DFT results

r2SCAN run on intermetallic TiZn5 in Cmmm finished: d ln M/d ln V = 4.25, B = 104 GPa
r2SCAN run on Cr3C (chromium carbide) in Cmcm finished: electric field gradient (EFG) Vzz at carbon nuclei = -0.54 ×10²¹ V/m², asymmetry parameter η of the C EFG tensor = 0.03
r2SCAN run on intermetallic BaAuSn2 in C2/c finished: mean Bader charge on barium atoms = 1.27 e, mean Bader charge on gold atoms = -1.03 e, mean Bader charge on tin atoms = -0.12 e
r2SCAN run on intermetallic Hf2WMn3 in R-3m finished: electric field gradient (EFG) Vzz at hafnium nuclei = 1.54 ×10²¹ V/m², asymmetry parameter η of the Hf EFG tensor = 0.00, magnitude of CQ(Hf) = 126 MHz, highest-frequency Hf NQR line = 27.0 MHz, electric field gradient (EFG) Vzz at tungsten nuclei = 7.56 ×10²¹ V/m², asymmetry parameter η of the W EFG tensor = 0.00
r2SCAN run on AgReO4 (silver rhenium oxide) in Pmn2_1 finished: effective mass of holes in the a direction = 2.5 mₑ, m*h,b = 2.7 mₑ, hole eff. mass (c direction) = 5.2 mₑ
r2SCAN run on intermetallic Sr2RhZn3Sn4 in P-4m2, 119Sn Mössbauer spectroscopy finished: mean isomer shift δ with respect to CaSnO3 or SnO2 = 2.00 mm/s
r2SCAN+rVV10 run on La6SbAs3Se2 in C2/m finished: mean Bader charge on lanthanum atoms = 1.63 e, mean Bader charge on antimony atoms = -1.64 e, mean Bader charge on arsenic atoms = -1.76 e, mean Bader charge on selenium atoms = -1.42 e
r2SCAN run on intermetallic SrZnAl in P-6m2 finished: average volume per atom = 25.7 Å^3/atom
r2SCAN+rVV10 run on C9H13NO3 in P2_1 finished: calculated minimum direct band gap = 3.82 eV
r2SCAN+U run on Mg2InMoO6 (magnesium indium molybdenum oxide) in P1 finished: density of states effective mass for electrons = 0.96 mₑ, Nc at room temperature = 2.3e+19 cm^-3, energy separation to the next conduction band of the same spin = 0.63 eV, energy separation to the opposite-spin conduction band minimum = 0.56 eV, hole eff. mass = 9.6 mₑ, effective hole mass for density of states calculations = 9.8 mₑ
r2SCAN + SOC run on LaBiSnO6 (lanthanum bismuth tin oxide) in P-31c finished: valence-band spin splitting Δv = 0.00 meV, valence-band spin-splitting strength αv = 0.00 eV Å, spin splitting of the conduction band = 0.00 meV, k-linear conduction-band spin-splitting coefficient = 0.00 eV Å
HSE06 run on CsRbAuCl (cesium rubidium gold chloride) in R3m finished: calculated minimum direct band gap = 3.63 eV, calculated SOC-corrected band gap = 3.28 eV, calculated smallest direct gap including spin–orbit coupling (SOC) = 3.58 eV